Simulation summary

When Ga$_4$N$_2$PAs (Cm, monoclinic) is calculated with r2SCAN, the formation energy is -0.24 eV/atom.

When PdAuAgIn (F-43m, cubic) is calculated with r2SCAN, the formation energy is -0.25 eV/atom.

When TiZnCd2In3 (C2/m, monoclinic) is calculated with HSE06, the formation energy is -0.05 eV/atom.

When Ag$_2$SbOF$_5$ (Imm2, orthorhombic) is calculated with SOGGA, the formation energy is -1.51 eV/atom.

We ran PET-OMat-S (machine-learned potential) on NpAlGa (P3m1) and found that its formation energy is -0.14 eV/atom.

We ran r2SCAN on BaCaZnP$_2$ (Cmc2$_1$, orthorhombic) and found that its formation energy is -1.15 eV/atom.

When Ge7C (P-43m) is calculated with LDA, the formation energy is 0.31 eV/atom.

We ran HSE06 on B$_4$P$_3$Bi (I-42m, tetragonal) and found that its formation energy is -0.06 eV/atom.